Computed values

With r2SCAN+rVV10, we obtain for an orthorhombic (Pca2_1) ZrO₂(111) ferroelectric capacitor with Ru(0001) electrodes at zero bias (6 cation planes thick, hcp Ru strained to fit the film, abrupt single-domain model, polarization counted from cubic fluorite, polarized from bottom to top, with one O vacancy just above cation plane 5 from the bottom (by its place in the cubic fluorite), on a site that is fourfold in the bulk, one per 46 Å², neutral cell, planes counted from the interface that the polarization points away from) (remark: not checked against measurements) a mean cation Bader charge in cation plane 1 of 2.57 e, a mean cation Bader charge in cation plane 2 of 2.68 e, a mean cation Bader charge in cation plane 3 of 2.68 e, a mean cation Bader charge in cation plane 4 of 2.68 e, a mean cation Bader charge in cation plane 5 of 2.65 e and a mean cation Bader charge in cation plane 6 of 2.38 e.
Calculations on a Sb atom (in C2H7NSSb; bonded to N and S, and to O of the surface) of the adsorbed product of the step O-Sb(NMe2)2* + H2S → O-Sb(NMe2)(SH)* + HNMe2 (earlier: Sb(NMe2)3 binds at O-H and loses NMe2 as HNMe2) on α-cristobalite SiO₂(101) slab with single (Q3) silanols at a coverage of 4.9 nm⁻² (adsorbate coverage of 0.61 per nm²) with r2SCAN ΔSCF on r2SCAN+rVV10 geometries (remark: not checked against measurements; the product may have lower forms; less sure, as electrons probably drifted into a level that the hole pulls down) yield a core-level Sb 3d5/2 binding-energy shift (relative to Sb bonded to 3 N in gaseous Sb(NMe2)3) of 1.22 eV and a final-state (screening) part of the Sb 3d5/2 shift (relative to Sb bonded to 3 N in gaseous Sb(NMe2)3) of -0.47 eV.
With RPBE on r2SCAN geometries, we obtain for Nb-site Zn in niobium nitride (NbN) (space group #187) (element-rich limits at μi = μi(pure element) or where a vacancy formation energy reaches zero, other compounds neglected) (remark: not checked against measurements) a solution energy (Nb-rich, Zn from bulk Zn) of 3.86 eV and a solution energy (N-rich, Zn from bulk Zn) of 1.96 eV.
With ωB97M-V/SMD//B3LYP-D4, we obtain for the aqueous oxidation of the In-Sb bond of InCl2(H2O)-SbH2 (a cluster model of InSb) by H2O2 (3 further explicit waters, etchant at 1 mol/L, a second alternative to the lowest path found, multistep oxidation) (remark: this method missed its lab check; rough, as a constrained structure stands in for a saddle; a closed shell was kept, though an open one is lower; probably too high, as this functional overestimates saddles with a long O-O bond; the metal has fewer neighbors than in many solids, so may react far more easily than its film; the metal may hold too few waters; ωB97M-V's barriers on metals are below measured ones) a Gibbs energy barrier at 25 °C (largest rise from the reactants or any minimum reached first) of 128.8 kJ/mol.
With r2SCAN+rVV10, we obtain for the etch step (*C)2(*CH)CH + HF(g) → (*C)2CHF + *CH2 (HF breaking the C-C dimer bond) on diamond(100)-(2×1) with 1 H per dimer carbon (2 per dimer) (simulation box with 1.01 nm² in-plane area) a zero-point correction to the activation barrier (from the adsorbed state) of -0.05 eV, a zero-point correction to the transition-state energy (relative to the separated reactants) of -0.02 eV, a zero-point correction to the adsorption energy before reaction of 0.03 eV and a zero-point correction to the reaction energy (from the separated reactants to the product) of 0.21 eV.
Calculations on (100) cleavage of germania (GeO₂) (space group #136) (rutile phase) with DFT-r2SCAN (remark: this method missed its lab check; leaves out plastic flow and lattice trapping) yield a Griffith mode-I fracture toughness (lowest over the crack front's directions) of 0.89 MPa m^0.5 and a Griffith mode-I fracture toughness (highest over the crack front's directions) of 0.90 MPa m^0.5.
Calculations on a N–Cl defect pair (N_C–Cl_C) in 4H-silicon carbide (4H polytype, charge +1, spin 1/2, on the hexagonal site of C and the hexagonal site of C, about C1 symmetry, nucleus: Si with 3 C at 1.83 Å, 1 Cl at 2.43 Å and 2 Si at 2.64 Å, with the most spin) with DD-PBE0 on HSE06 geometries (remark: the isotropic part lacks core polarization) yield an isotropic ²⁹Si hyperfine coupling a of -82.9 MHz and an axial ²⁹Si hyperfine coupling b (A∥ = a + 2b) of -42.4 MHz.
With RPBE//r2SCAN+rVV10, we obtain for the removal of one surface atom as MgCl2(g) on OH-terminated MgO(111) (initial bridging hydroxyl density 13.1 nm⁻²) with 9.8 OH/nm² exchanged for Cl (periodic surface cell, 0.92 nm² in area) (remark: not checked against measurements; a rebuilt layer, which a real surface needn't reach; an upper bound) a removal energy (at the easiest site found, with any ligands taken from the surface) of 1.95 eV.
With PBEsol ΔSCF on r2SCAN+rVV10 geometries, we obtain for an N atom (in C6H18N3Si; bonded to 2 C and Si) of reacted SiH(NMe2)3 (split into C6H18N3Si (on Pt) and H (on Pt)) on bare Pt(111) (coverage 0.94 per nm²) (remark: not checked against measurements; other products may be lower; the hole is probably overscreened in this small cell) a core-level N 1s binding-energy shift (relative to N bonded to 2 C and Si in gaseous SiH(NMe2)3, after adding the adsorbate-free surface's work function) of 0.45 eV.
With LDA on r2SCAN+rVV10 geometries, we obtain for an unsupported 8-cation-layer HfO₂ (201) slab cleaved from the antipolar Pbca phase (6 adsorbed H₂O per face per 74 Å² surface unit cell, indices based on a 10.0 × 5.2 × 5.0 Å unit cell) (remark: not checked against measurements) an energy relative to the bulk monoclinic (P21/c) phase and free H2O at 0 K of -99.3 meV per cation and an energy of the crystal that it was cut from relative to the bulk monoclinic (P21/c) phase of 28.9 meV per cation.
With LAK on r2SCAN geometries, we obtain for InSb (F-43m) with Ge on 3.12% of the In sites (4.5×10²⁰ cm⁻³) (periodic array of neutral dopants, at the undoped r2SCAN+rVV10 lattice, no spin-orbit coupling) (remark: the same calculation in HSE06 missed its lab check) a calculated change in the band gap on doping (between the host-like band edges) of -0.221 eV.
Calculations on Fe on Ga's site next to In on Ga's site in beta-Ga2O3 (space group C2/m) (charge +1, spin 2, on the Ga site with 6 O at a mean 2.00 Å and the Ga site with 6 O at a mean 2.00 Å, about C1 symmetry, nucleus: Ga with 6 O at 1.91 to 2.13 Å, 3.03 Å from the atom with the most spin) with DFT-HSE06 (remark: the ground state is unsure) yield a quadrupole coupling eQVzz/h of ⁶⁹Ga of 13.5 MHz, a field-gradient asymmetry η of 0.60, a net spin on the atom (in its Voronoi cell) of 0.005 electrons, a net s spin on the atom (in its PAW sphere) of 0.003 electrons and a net p spin on the atom (in its PAW sphere) of 0.003 electrons.
Calculations on the gas-phase dissociative ionization e⁻ + Ge(OH)(iPr-amd) → Ge(OH)⁺ + iPr-amd + 2 e⁻ (iPr-amd: N,N'-diisopropylacetamidinato) with PBE0-D3(BJ)//ωB97X-D3(BJ) (remark: not checked against measurements) yield a thermochemical threshold energy at 0 K of 10.60 eV.
Calculations on an In atom (neighbours O at 2.03, 2.05, 2.15 and 2.21 Å; nearest metal Ga at 3.12 Å; 2.26 Å from the defect) at an O vacancy (charge +1; the missing O was bonded to 2 In and 1 Ga; nearest metals Ga at 1.7 Å, In at 2.3 Å, In at 2.4 Å, In at 3.1 Å and Ga at 3.5 Å) in amorphous In-Ga oxide (In:Ga = 3:1) with LAK on r2SCAN geometries (remark: a learned potential made the glass; this form is never the stable one in HSE06) yield a net s spin on the atom (in its PAW sphere) of -0.001 electrons, a net p spin on the atom (in its PAW sphere) of 0.001 electrons and a net d spin on the atom (in its PAW sphere) of 0.009 electrons.
With PBEsol ΔSCF on r2SCAN+rVV10 geometries, we obtain for an Al atom (bonded to O and 2 C, and to F of the surface) of intact adsorbed AlMe2(OiPr) on Si(100)-(2×1):F with F–Si–Si–F dimers (adsorbate coverage of 0.85 per nm²) (remark: its lab check passed, but had no case like this; its calibration, in a metal, may not carry over; at best metastable, as a reacted form is lower) a core-level Al 2p3/2 binding energy (from the vacuum level of the adsorbate-free surface, calibrated to one measured line) of 80.13 eV.
With DFT (LDA), we obtain for polar o-phase HfO₂ (Pca21, No. 29) with anion-site fractions of 3.12% N and 3.12% F (unstressed, Hf₃₂O₆₀N₂F₂ simulation cell, uniform polarization switching through a tetragonal intermediate structure) (remark: not checked against measurements; the tetragonal structure is distorted) a switching barrier of 81.7 meV per formula unit, an energy of the reversed state relative to the start, with the dopants left in place of -0.1 meV per formula unit and a spontaneous polarization (half the charge switched along c) of 53.7 μC/cm².